DFT results

Task: estimate the transition-state theory on r2SCAN+rVV10 result for the reaction O-H* + Mo(cht)(CO)3 → O-Mo(CO)3(cht·H)* (Mo(cht)(CO)3 = tricarbonyl(cycloheptatriene)molybdenum) at a full inhibitor layer of acetic acid (bound by AcOH + OH* → C2H3O2* + H2O; 3.4 per nm²), less one molecule per cell, on amorphous SiO<sub>2</sub> surface with an OH density of 4.1 nm⁻² (surface cell area 1.45 nm², p = 10 Pa) (remark: not checked against measurements; one patch of a glass that a learned potential made; the slab has a lower form; with estimated vibrations).
Answer: Arrhenius parameter E<sub>a</sub> for the rate constant from the adsorbed state at 250 °C 1.04 eV, log10 A (s⁻¹), reaction from the adsorbed state, 250 °C 11.6, log10 of the forward rate constant from the adsorbed state (s⁻¹) at 250 °C 1.6, log10 of the back-reaction rate constant in s⁻¹ at 250 °C 5.6 and log10 of forward reaction events per site per second at 250 °C, disregarding the reverse reaction -5.8

Task: estimate the transition-state theory on r2SCAN+rVV10 result for the reaction [C4H4S]* + Mo(CO)6 → [C4H4S]Mo(CO)5* + CO at a full inhibitor layer of thiophene (bound by thiophene → C4H4S*; 2.7 per nm²) on clean (110) facet of W (surface cell area 1.48 nm², p = 10 Pa) (remark: not checked against measurements; from a constrained structure, not a true saddle; the top may be a constrained point on the way into the layer; with estimated vibrations).
Answer: Arrhenius parameter E<sub>a</sub> for the rate constant from the adsorbed state at 250 °C 0.63 eV, log10 A (s⁻¹), reaction from the adsorbed state, 250 °C 10.4, log10 of the forward rate constant from the adsorbed state (s⁻¹) at 250 °C 4.3 and log10 of the reactive uptake coefficient at 250 °C -7.3

Q: What does transition-state theory on HSE06-D3(BJ)//r2SCAN+rVV10 give for the reaction N-H* + HfCl4 → N-HfCl3* + HCl at a full inhibitor layer of HCOOH (bound by HCOOH + NH2* → CHO2* + NH3; 4.3 per nm²) on amorphous Si<sub>3</sub>N<sub>4</sub> with 4.3×10¹⁴ cm⁻² NH<sub>2</sub> and 4.3×10¹⁴ cm⁻² NH (surface cell area 1.16 nm², p = 10 Pa) (remark: not checked against measurements; its edge-sharing tetrahedra may be unusually reactive; one patch of a glass that a learned potential made; the slab has a lower form; with estimated vibrations)?
A: The Arrhenius parameter E<sub>a</sub> for the rate constant from the adsorbed state at 250 °C is 1.74 eV, the log10 of the forward rate constant from the adsorbed state (s⁻¹) at 250 °C is -3.6 and the log10 of the reactive uptake coefficient at 250 °C is -4.5.

Task: estimate the transition-state theory on rev-vdW-DF2//r2SCAN+rVV10 result for the reaction C6H17N2Si* + H2O → SiMe2(NMe2)2 + OH* at a full inhibitor layer of bis(dimethylamino)dimethylsilane (bound by SiMe2(NMe2)2 → SiC6H17N2* + ½ H2; 1.9 per nm²) on bare Ru(0001) (1.57 nm² cell, gas at 10 Pa) (remark: r2SCAN+rVV10 missed its lab check on layers' densities and losses; the reference surface relaxed to a lower form).
Answer: Arrhenius parameter E<sub>a</sub> for the rate constant from the adsorbed state at 250 °C 0.69 eV, log10 of the forward rate constant from the adsorbed state (s⁻¹) at 250 °C 4.9, log10 of the back-reaction rate constant in s⁻¹ at 250 °C 6.8 and log10 of the reactive uptake coefficient at 250 °C -7.7